Simulation summary

Calculations on a S$_\text{P}$-V$_\text{In}$ pair in InP (0 charge state, spin-1, near-Cs symmetry) with HSE06 (remark: such values missed their lab check; the ground state is unsure; not corrected for spin contamination; values under 150 MHz may be the supercell's) yield a zero-field splitting D (spin-spin part only) of -1055 MHz and a size of the zero-field splitting E (spin-spin part only) of 109 MHz.
Calculations on a N$_\text{O}$-Na$_\text{Mg}$ pair in MgO (charge 0, S = 1, approximately C2v symmetry) with PBEsol on HSE06 geometries (remark: such values missed their lab check; not corrected for spin contamination; values under 150 MHz may be the supercell's) yield a zero-field splitting D (spin-spin part only) of 29207 MHz and a size of the zero-field splitting E (spin-spin part only) of 92 MHz.
With DD-PBE0 on HSE06 geometries, we obtain for a Hf$_\text{Si}$-O$_\text{i}$ pair in α-quartz SiO$_{2}$ (space group P3$_{2}$21, no. 154) (net charge +2, spin quantum number 1, approx. C1 local symmetry) (remark: such values missed their lab check; not corrected for spin contamination) a zero-field splitting D (spin-spin part only) of 64685 MHz and a size of the zero-field splitting E (spin-spin part only) of 330 MHz.
With DD-PBE0 on HSE06 geometries, we obtain for a Be$_\text{Si}$-Ti$_\text{Si}$ pair in 4H-SiC (space group P6$_{3}$mc, no. 186) (4H phase, net charge 0, total spin 1, silicon h site and silicon k site, approximate point group Cs) (remark: such values missed their lab check; not corrected for spin contamination) a zero-field splitting D (spin-spin part only) of 1915 MHz and a size of the zero-field splitting E (spin-spin part only) of 366 MHz.